Calculated properties

We ran HSE06 on Fe₇Al (space group I4/mmm, tetragonal) (+2.4% biaxial strain in the (001) plane) and found that its net magnetic moment μ is 2.35 μB per atom.
When Y2Zr2Se3S3 (space group Pm) is calculated with PBEsol, the E_f is -1.69 eV per atom.
When Sr3BiO6 (space group R-3) is calculated with OFR2, the atomic volume is 16.4 Å³/atom.
We ran vdW-DF-C09 on InSb (space group R3m, rhombohedral) (on the lattice of BiSb) and found that its isotropic aggregate VS is 1.367 km s⁻¹ and its θD^el is 141.1 K. Measurements on unstrained InSb (F-43m) find a transverse speed of sound of 1.91 km/s (293 K). Measurements on unstrained InSb (zinc blende, F-43m) find a Debye temperature of 206 K (average value).
When SrSn₃Ti₄O₁₂ (space group Amm2, orthorhombic) (-1.5% uniaxial strain along [010], other dimensions held) is calculated with r²SCAN (remark: doubtful), the electron band mass is 1.30 m_e.
We ran PBEsol on CoNiPt₂ (space group P6̄m2, hexagonal) and found that its K0 is 253 GPa.
When Co2NiCu3Sn2 (space group Pm) (-0.5% uniaxial strain along [001]) is calculated with SevenNet-0 (machine-learned potential), the atomic volume is 13.5 Å³/atom.
When GaSbSe (space group Cm, monoclinic) (at 1 GPa) is calculated with r2SCAN+rVV10, the atomic volume is 28.3 Å³/atom.